a-InGaZnO₄, O atom (of a hydroxyl; neighbours Zn at 1.91 Å (which has 4 O), Ga at 2.13 Å (5 O), In at 2.31 Å (6 O); H at 0.979 Å; 0.98 Å from the defect) at interstitial H (charge +1; as a hydroxyl; nearest metals Zn at 2.2 Å, In at 2.5 Å, In at 2.6 Å, Ga at 2.6 Å and In at 2.7 Å), broadening width 1 eV, energies corrected to reproduce the experimental peak in ZnO by r²SCAN with half a core hole (remark: not checked against measurements; a learned potential made the glass) -> O K-edge XAS cross section at the maximum of the sole peak 1.33 Mb